RuCoSi2 (space group #123) / WC / electronic density of states near the Fermi level (within about 0.2 eV) 0.453 states/eV per atom / avg. Fermi velocity v_F 3.935 10⁵ m/s
Ni2Cu3 (space group #139), (110) slab, t_film = 3.5 Å / GGA-PBEsol / electronic density of states near the Fermi level (within about 0.2 eV) 1.219 states/eV per atom / spin polarisation near the Fermi level -65.20 % / largest single-site spin moment (m_max) 0.456 μ_B
VWN2 (space group #44), (100) slab, t_film = 5.6 Å / vdW-DF-C09 / electronic density of states near the Fermi level (within about 0.2 eV) 0.698 states/eV per atom
Ti2GeSi3 (space group #13), (001) slab, t_film = 6.4 Å / r²SCAN / electronic density of states near the Fermi level (within about 0.2 eV) 0.767 states/eV per atom
FeB-type manganese monoboride (space group #62) / r²SCAN / electronic density of states near the Fermi level (within about 0.2 eV) 0.212 states/eV per atom / spin polarisation near the Fermi level -20.65 % / largest single-site spin moment (m_max) 2.260 μ_B
WMoSi4 (space group #59), (010) slab, t_film = 15.7 Å / GGA-PBE / electronic density of states near the Fermi level (within about 0.2 eV) 0.315 states/eV per atom
orthorhombic molybdenum hemicarbide, (010) slab, t_film = 9.0 Å / GGA-PBEsol / electronic density of states near the Fermi level (within about 0.2 eV) 0.686 states/eV per atom
germanium monotelluride (space group #194), (10-10) slab, t_film = 11.0 Å / GGA-PBE (remark: doubtful) / electronic density of states near the Fermi level (within about 0.2 eV) 0.262 states/eV per atom
Y2ClF (space group R3m) / LDA / electronic density of states near the Fermi level (within about 0.2 eV) 1.722 states/eV per atom / avg. Fermi velocity v_F 1.230 10⁵ m/s
HfSeTe (space group #156), atomically thin sheet, 2-layer slab / LDA (VWN) / electronic density of states near the Fermi level (within about 0.2 eV) 0.220 states/eV per atom
PbGeCTe (space group #156), atomically thin sheet, thickness 1 layer / rev-vdW-DF2 / electronic density of states near the Fermi level (within about 0.2 eV) 0.236 states/eV per atom
WSi2, (101) film, about 9 Å thick, with As for the outermost Si / GGA-PBE / electronic density of states near the Fermi level (within about 0.2 eV) 0.291 states/eV per atom